Computed values

Li$_2$BaBi$_4$O$_{12}$ (space group C2/m, No. 12); r²SCAN+rVV10; energy relative to the most stable decomposition products 21 meV per atom
barium orthotitanate (space group Pnma, No. 62); r2SCAN; energy relative to the most stable decomposition products 15 meV per atom
Sr$_{16}$Bi$_7$PdPtSc$_7$O$_{48}$ (space group P1, No. 1); r2SCAN; energy relative to the most stable decomposition products 5 meV per atom
Sn$_3$O$_2$F$_2$ (space group Pbcn, No. 60); r²SCAN+rVV10 (remark: with spin-orbit coupling); energy relative to the most stable decomposition products 41 meV per atom
LuHf2Pt3Sn2Bi (space group Imm2); r2SCAN (remark: with spin-orbit coupling); energy relative to the most stable decomposition products 31 meV per atom
Al(TeO$_3$)(OH) (space group P2$_1$/m, No. 11); r²SCAN+D4; energy relative to the most stable decomposition products 23 meV per atom
Tl$_{15}$Sr$_{16}$AuBr$_{32}$Cl$_{16}$ (space group P1, No. 1); r²SCAN+rVV10 (remark: with spin-orbit coupling); energy relative to the most stable decomposition products 72 meV per atom
CeSi (space group I41/amd); r2SCAN; energy relative to the most stable decomposition products 25 meV per atom; N(E$_F$) 0.51 per eV per atom